DFT results

| Compound | Symmetry | Method | Remark | Mixing enthalpy with respect to I4/mmm Hf2ZrCN2 and I4/mmm Mo2ZrCN2 [meV/atom] |
|---|---|---|---|---|
| C2Hf3MoN4Zr2 | Amm2, #38 | HSE06 | doubtful: the cell and its end members may not have kept one structure | -33.73 |
| CHfMoN2Zr | Cmcm, #63 | HSE06 | doubtful: the cell and its end members may not have kept one structure | 0.846 |